1. Mg3ZnTe4 in P-43m, (110) surface: r2SCAN+rVV10 surface energy γ 0.45 J m⁻²
2. SrYMgTaO6 in Pc, (011) surface: r²SCAN surface energy γ 1.50 J m⁻²
3. BiBa4LiTe3 in Pnma, orthorhombic, (101)-oriented surface: r2SCAN+rVV10 surface energy γ 0.57 J m⁻²
4. Mg3Sr2Se5 in C2/m, monoclinic, (101)-oriented surface: r2SCAN+rVV10 surface energy γ 0.47 J m⁻²
5. Ti2MnLaO6 in P42/nmc, tetragonal, (102)-oriented surface: r²SCAN surface energy γ 1.33 J m⁻²
6. Cu2NiSi in Cmce, (101) surface, no spin: r²SCAN surface energy γ 1.59 J m⁻²
7. VO2F in Cc, monoclinic, (010)-oriented surface: r2SCAN+rVV10 surface energy γ 0.35 J m⁻²
8. Ti6N5 in P63/mcm, (11-20) surface: r²SCAN surface energy γ 2.02 J m⁻²
9. CuMnS2 in I-42d, (102) surface: r²SCAN surface energy γ 0.59 J m⁻²
10. Hf2Zr6N in P-3m1, (11-21) surface: r²SCAN surface energy γ 1.91 J m⁻²
11. Al4Ni3Mn in R-3m, rhombohedral, (11-20)-oriented surface: r²SCAN surface energy γ 1.60 J m⁻²
12. TaZrC2 in P63/mmc, hexagonal, (10-14)-oriented surface: r²SCAN surface energy γ 2.61 J m⁻²
13. orthorhombic Ni3La4O10 in Cmce, orthorhombic, (001)-oriented surface: r²SCAN surface energy γ 1.29 J m⁻²
14. AlRuFeTa in F-43m, cubic, (331)-oriented surface, no spin: r²SCAN (remark: may be polar) surface energy γ 3.38 J m⁻²
15. Sn16Cd8Mg8P31N in P1, triclinic, (10-1)-oriented surface: r²SCAN surface energy γ 0.78 J m⁻²
16. CaNiC2O6 in R-3, rhombohedral, (10-14)-oriented surface: r2SCAN+U+rVV10 surface energy γ 0.71 J m⁻²